Task: estimate the DFT (r2SCAN) result for kotoite-type Cd3(BO3)2.
Answer: isochoric specific heat at 298 K 0.417 J/(g K)

Task: estimate the DFT (r2SCAN) result for Mg5(BO3)3F in Pnma.
Answer: isochoric specific heat at 298 K 0.901 J/(g K)

Task: estimate the DFT (r2SCAN) result for NbRhSn in F-43m.
Answer: isochoric specific heat at 298 K 0.223 J/(g K)

Q: What does DFT (r2SCAN) give for MgInF5 in C2/c?
A: The isochoric specific heat at 298 K is 0.621 J/(g K).

Q: What does DFT (r2SCAN) give for Sr3SbBO3 in P6_3/mmc?
A: The isochoric specific heat at 298 K is 0.355 J/(g K).

Task: estimate the DFT (r2SCAN) result for weberite-type Sm3TaO7 in C222_1.
Answer: isochoric specific heat at 298 K 0.295 J/(g K)

Task: estimate the DFT (r2SCAN) result for ZnGaAlO4 in Imma.
Answer: isochoric specific heat at 298 K 0.552 J/(g K)

Task: estimate the r²SCAN+rVV10 result for CsLiCl2 in C2/c.
Answer: isochoric specific heat at 298 K 0.437 J/(g K)

Task: estimate the r²SCAN+U+rVV10 result for Mn3PdO8 in R-3m.
Answer: isochoric specific heat at 298 K 0.515 J/(g K)

Task: estimate the r²SCAN+U result for SrFeIrO6 in P312.
Answer: isochoric specific heat at 298 K 0.401 J/(g K)

Q: What does DFT (r2SCAN) give for Ce2(CN2)N2 in P-3m1?
A: The isochoric specific heat at 298 K is 0.372 J/(g K).

Q: What does DFT (r2SCAN) give for SrNb8O14 in Pbam?
A: The isochoric specific heat at 298 K is 0.422 J/(g K).

Task: estimate the DFT (r2SCAN) result for aragonite-type PrBO3.
Answer: isochoric specific heat at 298 K 0.413 J/(g K)

Q: What does r²SCAN+rVV10 give for anticotunnite Cs2S?
A: The isochoric specific heat at 298 K is 0.247 J/(g K).

Task: estimate the r²SCAN+rVV10 result for Hg3BeTe4 in P-43m.
Answer: isochoric specific heat at 298 K 0.169 J/(g K)

Task: estimate the r²SCAN+U result for SrZnVF6 in P312.
Answer: isochoric specific heat at 298 K 0.615 J/(g K)

Q: What does DFT (r2SCAN) give for YAl2N3 in Cmc2_1?
A: The isochoric specific heat at 298 K is 0.546 J/(g K).

Q: What does r²SCAN+rVV10 give for AgAuAl2Te4 in I-4?
A: The isochoric specific heat at 298 K is 0.217 J/(g K).

Task: estimate the DFT (r2SCAN) result for Pd3(AsO4)2 in P-1.
Answer: isochoric specific heat at 298 K 0.400 J/(g K)

Task: estimate the DFT (r2SCAN) result for Ge3N4 in P31c.
Answer: isochoric specific heat at 298 K 0.417 J/(g K)

Task: estimate the r²SCAN+U result for MgCo2SbO6 in R3.
Answer: isochoric specific heat at 298 K 0.504 J/(g K)

Q: What does r²SCAN+U give for Zn2Al3CrO8 in R-3m?
A: The isochoric specific heat at 298 K is 0.611 J/(g K).

Task: estimate the r²SCAN+rVV10 result for Ac2SiI2 in R-3m.
Answer: isochoric specific heat at 298 K 0.165 J/(g K)

Q: What does r²SCAN+rVV10 give for C16H18Cs2N4O12V2 in P-1?
A: The isochoric specific heat at 298 K is 0.744 J/(g K).